formula & space group & functional & formation energy [eV/atom] \\
\hline
Ga$_{3}$NPSb & No. 44 & PBE & -0.03 \\